First-principles data

[rev-vdW-DF2] SiHCl2 adsorbed on Ru/Si-terminated CsCl-type RuSi(110) precovered with 12.3 F per nm², cell cross-section 0.97 nm^2 (remark: the surface itself rearranges; the layer rearranges into a lower form than its reference; an adsorbed state may be short-lived; the layer has a lower arrangement that the search missed; may include a further rebuilding of the surface): shortest interfacial Si–Ru bond, adsorbate Si to surface Ru = 2.44 Å, minimum Si-Si bond length between adsorbate and surface = 2.84 Å, shortest interfacial H–Ru bond, adsorbate H to surface Ru = 1.67 Å, longest chlorine-silicon bond length in the adsorbate = 2.12 Å, Si–H bond distance in the adsorbate = 1.78 Å
[transition-state theory on r2SCAN+rVV10] a-Si:H with 10 at.% H (H12Si108 model), reaction Si-H + HBr → Si-Br + H2 of one molecule with one Si-H bond, at a 1.5 Å bond chosen as representative, where the Si under attack has one H neighbor at 1.50 Å and three Si at 2.38, 2.39 and 2.41 Å, and the leaving H is bound to 1 Si (remark: not checked against measurements; a learned potential made the glass; some cells of the glass have a lower form; may be several orders of magnitude too high; no tunnelling or back reaction): log10 of the reaction rate per bond in s⁻¹ at 25 °C, in equilibrium with the gas at 1 bar = -17.5
[r2SCAN on HSE06 geometries] wurtzite AlN, substitutional hafnium on the aluminum site neighboring hydrogen in an interstitial position (Hf(Al)–H(i)), charge +1, spin 1/2, about Cs symmetry, nucleus: Hf with 5 N at 2.03 to 2.92 Å and 1 H at 2.08 Å, part of the defect, 2.08 Å from the atom with the most spin (remark: this charge is never the stable one; the isotropic part lacks core polarization): isotropic hyperfine coupling constant of ¹⁷⁷Hf = -16.7 MHz, ¹⁷⁷Hf anisotropic hyperfine parameter b (A∥ = a + 2b) = 11.5 MHz
[RPBE ΔSCF on r2SCAN+rVV10 geometries] bare Ru(0001) slab, C atom (in C2H6N; bonded to 3 H and N; C-N 1.45 Å) of the adsorbed product of the step Ta(NMe2)5 → Ta(NMe2)4* + NMe2*, θ = 0.99 nm⁻² (remark: not checked against measurements; the product may have lower forms): C 1s XPS chemical shift vs. C bonded to 3 H and N in gas-phase Ta[N(CH3)2]5 (adsorbate-free surface work function added) = -0.06 eV
[r2SCAN] SiC [#216], uniaxial deformation normal to the (111) planes, Poisson effect suppressed: minimum eigenvalue of the acoustic tensor at 12% tensile strain = 105.1 GPa
[r2SCAN+rVV10] hexagonal La2O3 (0001), bare before modification, with 1.7 O/nm² substituted by 2 Br each, 1.20 nm^2 surface supercell (remark: from a provisional projection): mean Br-La ICOHP for added Br bonded to 3 La = -2.20 eV, mean ICOBI per Br–La bond, added Br with 3 La neighbours = 0.37
[r2SCAN] PtCoO2 [#166], delafossite lattice, stretched along [10-10] under uniaxial stress, all other stresses vanishing: lateral strain ε_lat parallel to [-12-10] at 1% axial extension = -0.4 %, lateral strain ε_lat parallel to [-12-10] at 2.5% axial extension = -0.9 %, lateral strain ε_lat parallel to [-12-10] at 5% axial extension = -1.6 %, lateral strain ε_lat parallel to [-12-10] at 7.5% axial extension = -2.1 %, lateral strain ε_lat parallel to [-12-10] at 10% axial extension = -2.4 %, lateral strain ε_lat parallel to [-12-10] at 12.5% axial extension = -2.8 %
[HSE06] ordered ZnSe0.25S0.75 [#215], substitutional boron on the selenium site (B(Se)), alloy with an ordered atomic arrangement: shortest B–S bond length, q = +5 = 1.83 Å, off-center distance of the B dopant, charge state +5 = 2.80 Å, shortest B–S bond length, q = +3 = 1.85 Å, off-center distance of the B dopant, charge state +3 = 2.33 Å, shortest B–S bond length, q = +1 = 1.88 Å, off-center distance of the B dopant, charge state +1 = 1.28 Å
[ωB97X-D3(BJ)] gas-phase protolysis transition state [Ti(CH3)Cl3···HN(CH3)2]‡ leading to Ti(N(CH3)2)Cl3 + CH4, along the singlet reaction coordinate: d(H–C) of the forming bond = 1.41 Å, Mayer bond order (MBO) of the H–C bond being formed = 0.46
[r2SCAN+rVV10] wurtzite-structure AlN containing 8.33 at.% calcium and 8.33 at.% zirconium relative to total cations, (0001) film, in-plane biaxial strain -3%, a single quasi-random Al40Ca4Zr4N48 configuration, best (lowest) unconstrained path found for reversing P in 48 f.u.: average volume per cation in the transition-state structure = 21.82 Å^3, c/a ratio in the transition-state geometry = 1.674, calculated energy gap (at the transition state) = 2.3 eV
[r2SCAN ΔSCF on r2SCAN+rVV10 geometries] pristine (001) facet of m-HfO2, surface O atom (bonded to 2 Hf, and to Al of the adsorbate; 0.1 Å below the adsorbate-free surface's top heavy atom; one of 2 alike) beside intact adsorbed AlCl3, θ = 0.95 nm⁻² (remark: its lab check passed, but had no case like this; the surface is metastable, as it has a lower form; at best metastable, as a reacted form is lower): O 1s BE (vs. E_vac of the adsorbate-free surface, one-point calibration to experiment) = 535.84 eV, O 1s binding energy shift relative to the substrate peak = -0.21 eV, O 1s BE shift from the substrate line (initial-state part only) = -0.40 eV, core-hole screening contribution to the O 1s BE shift relative to the substrate signal = 0.19 eV
[HSE06 on r2SCAN geometries] amorphous In-Ga oxide (In:Ga = 3:1), In atom (bonded to 6 O; 2.82 Å from the defect) at interstitial H (charge +1; as a hydroxyl; nearest metals In at 2.4 Å, In at 2.4 Å, In at 2.8 Å, In at 2.9 Å and In at 2.9 Å) (remark: such values missed their lab check, which had only other elements; a learned potential made the glass): ¹¹⁵In quadrupolar coupling constant C_Q = 266 MHz
[r2SCAN+rVV10//rev-vdW-DF2] the reaction Ir(PF3)* → Ir* + PF3* on Si-terminated IrSi(011) (axes b < a < c) precovered with 16.5 Si per nm², 1.57 nm² cell (remark: the same calculation in rev-vdW-DF2 missed its lab check on clean surfaces' barriers; the surface itself rearranges; only an estimate, as no saddle converged): reverse E_a relative to isolated adsorbed products = 0.37 eV
[PBEsol with a finer k-mesh on r2SCAN+rVV10 geometries] wurtzite Al0.67Sc0.33N(0001) capacitor with short-circuited W(110) electrodes, 8 cation planes thick, ordered alloy with zigzag chains of the rarer cation, bcc W strained to fit the film, abrupt single-domain model, with 2/3 N added for each outermost cation at its top interface, polarized away from the top interface (remark: the same calculation in HSE06 missed its lab check; an electrode reconstructed): φ_Bn at the interface where P points from the electrode into the film = 1.58 eV, electron Schottky barrier height with polarization pointing toward the interface = 1.14 eV, Φ_p (P pointing away from the interface) = 1.18 eV, p-type Schottky barrier with polarisation pointing towards the interface = 1.62 eV
[rev-vdW-DF2//r2SCAN+rVV10] (10-14) facet of MnCl2, reaction Mn(PF3)* + 2 Cl* → Mn vacancy + MnCl2(PF3)(g) at a top Mn atom (originally bonded to 5 Cl), 1.58 nm^2 surface supercell (remark: not checked against measurements): ΔE_des of the etch product = 2.39 eV
[optB88-vdW on rev-vdW-DF2 geometries] bare NiAl(110), ordered monolayer of the sulfonic acid C4H10O3S (R-SO3H → RSO3* + ½ H2, R = butyl), 3.46 molecules per nm², 2 per cell (remark: this kind of calculation missed its lab check; such changes were mostly too negative; noisy by about 0.05 eV): work function shift ΔΦ on coating = -0.71 eV
[r2SCAN+rVV10] Lu-doped polar orthorhombic HfO2 (Pca2₁) with Lu on 6.25% of cation sites and charge-compensating vacancies on 1.56% of O sites, -2% biaxially strained (111) film, disorder represented by a single Hf30Lu2O63 SQS, concerted polarization flip, polar and spacer layers exchanging roles: mean anion displacement between the two polarization states, relative to the cations = 0.571 Å, effective charge of an anion over its travel = -1.96 e
[PBE0-D3(BJ)//ωB97X-D3(BJ)] gas-phase reaction Ru(C2H5)Cp(CO)2 + SiCl(OSiH3)3 → Ru(C2H5)Cl(CO)2 + Si(OSiH3)3(cyclo[CHCHCHCHCH]), second reactant: a molecular model of a chloride; surface modeled: silica (remark: not checked against measurements): activation enthalpy at 298 K relative to the separated reactants on the singlet surface = 197.7 kJ mol⁻¹
[DD-r2SCAN] alpha-quartz SiO2 [P3221], interstitial B, net spin 1 μB at charge 0 and 0 μB at charge -1, in a metastable form at charge 0 (remark: one charge is never the lowest (negative U); such values missed their lab check): E_rel (q = 0, from the q = -1 geometry) = 1.70 eV, E_rel (q = -1, from the q = 0 geometry) = 2.21 eV
[r2SCAN] amorphous oxide with a metal composition of In:Ga:Zn = 10:1:1, 11 non-hydroxyl O atoms (those within 4 Å of the defect) at interstitial H (charge -1; as a hydroxyl; nearest metals In at 2.6 Å, In at 2.6 Å, In at 2.7 Å, In at 2.8 Å and In at 3.1 Å) (remark: not checked against measurements; a learned potential made the glass; it may ionize in a larger cell; metals trap two of the electrons, and in HSE06 such forms are almost never as stable as charge +1; without the cell's charged background, about 0.2 eV higher per unit of positive charge): mean initial-state chemical shift in O 1s binding energy with respect to the same sites in the defect-free host = 0.09 eV
[PBEsol on r2SCAN geometries] CoSi2 [#225], vacancy-assisted chromium migration, substitutional on the Co site, paired with V_Co: m_Cr, lowest-energy state = 0 μB
[B3LYP-D4/C-PCM] the second transition state in the aqueous cleavage of the Si-Sb bond of SiH2(OH)-SbH2 (a cluster model of antimony-doped silicon) by NH2O⁻, 3 further explicit waters, etchant at 1 mol/L, associative path; at this point: Si-Sb breaks: Si-Sb bond distance (bond to the leaving group) = 3.218 Å, magnitude of the imaginary vibrational frequency = 41 cm^-1
[HSE06 on r2SCAN+rVV10 geometries] bilayer heterojunction with a HfS2 top layer and a polar CuInP2Se6 bottom layer, commensurate √3×√3/1×1 stack, 30° relative rotation, matching strain applied to the polar layer, its dipole moment directed towards HfS2, which faces its copper side (remark: not checked against measurements): valence-band offset ΔE_v (HfS2 minus polar layer) = -1.107 eV, HfS2 VBM vs. vacuum below the polar layer = -7.342 eV, CB offset of HfS2 measured from the polar layer's CB edge = -1.178 eV, conduction band minimum of HfS2 relative to the vacuum level below the polar layer = -5.246 eV
[B3LYP-D4/C-PCM] fifth transition state in the aqueous cleavage of the Ge-N bond of GeF3-NHGe(OH)3 (a cluster model of the oxidised surface of a nitride of Ge) by acid hydrolysis with H3O⁺, 3 further explicit waters, etchant at 1 mol/L, associative path; at this point: Ge-N breaks: Ge-N bond distance (bond to the leaving group) = 3.386 Å, magnitude of the imaginary vibrational frequency = 46 cm^-1
[r2SCAN] amorphous In-Ga-Zn oxide (In:Ga:Zn = 1:3:2), Ga atom (bonded to 4 O; 3.66 Å from the defect) at an O vacancy with one H 3.9 Å away (charge -1; as H on metal; the missing O was bonded to 1 Ga and 3 Zn; the metals nearest to the vacant site are Ga at 1.6 Å, Zn at 1.6 Å, Ga at 2.0 Å, Ga at 3.2 Å and Ga at 3.3 Å) (remark: such values missed their lab check; a learned potential made the glass; it may ionize in a larger cell; metals trap two of the electrons, and in HSE06 such forms are almost never as stable as charge +1): ⁷¹Ga C_Q = 14.1 MHz, electric-field-gradient (EFG) asymmetry η = 0.56
[RPBE//rev-vdW-DF2] dissociation of adsorbed PF3 into adsorbed PF2 and F on Pt(111): energy barrier for the surface reaction from the adsorbed initial state = 1.49 eV, E_TS relative to the gas-phase reactant = 0.42 eV
[DD-r2SCAN] HfZrO4 [Pc], Ga on Hf's site next to interstitial H, an ordered alloy, in its lowest form at each charge (remark: not checked against measurements): V_rel (q = 0) = 0.8 Å^3, rate of change of formation energy with (001) in-plane biaxial tensile strain at charge 0 = 9 meV/%, ∂E_form/∂ε for [100] uniaxial loading with free lateral relaxation, tensile strain positive, charge 0 = -57 meV/%
[r2SCAN] amorphous In-Ga-Zn oxide (In:Ga:Zn = 2:1:1), In atom (bonded to 6 O; 2.74 Å from the defect) at interstitial H (charge +1; as a hydroxyl; nearest metals Zn at 2.5 Å, In at 2.5 Å, Ga at 2.7 Å, In at 2.7 Å and In at 2.9 Å) (remark: such values missed their lab check, which had only other elements; a learned potential made the glass; includes a lasting rearrangement of the glass): ¹¹⁵In quadrupolar coupling constant C_Q = 175 MHz, electric-field-gradient (EFG) asymmetry η = 0.42
[B2GP-PLYP-D3(BJ)//ωB97X-D3(BJ)] gas-phase dissociation CoCp(NMe3) → CoCp + NMe3 (remark: not checked against measurements): BDE(0 K) = 1.52 eV
[harmonic transition-state theory on RPBE//rev-vdW-DF2] SiH3Cl(ads) → SiH3(ads) + Cl(ads) on NiSi2(111) (Si termination, Ni precoverage 15.6 nm⁻²), cell cross-section 1.15 nm^2: log10 of the forward rate coefficient in s⁻¹ at 200 °C = 9.0, log10 of the forward rate coefficient in s⁻¹ at 300 °C = 9.7, log10 of the forward rate coefficient in s⁻¹ at 400 °C = 10.1, log10 k_b (s⁻¹ per site, unit coverages) at 300 °C = 8.2, log10 of the reactive sticking probability at 300 °C = -0.1
[binary-encounter-Bethe (BEB) theory on G0W0 levels//ωB97X-D3(BJ)] gaseous ZnEt(CF3), name: ethyl(trifluoromethyl)zinc (remark: not checked against measurements): electron-impact TICS at 100 eV = 13.8 Å², electron-impact TICS at 200 eV = 12.2 Å², electron-impact TICS at 500 eV = 7.95 Å², electron-impact TICS at 1000 eV = 5.09 Å²
[LDA] monoclinic (P21/c) Hf0.5Zr0.5O2, clamped to the polar phase's (011) plane at -3% biaxial strain, in its own lowest orientation, one quasi-random Hf16Zr16O64 cell (remark: not checked against measurements): energy referenced to the polar Pca21 film = -84.6 meV per formula unit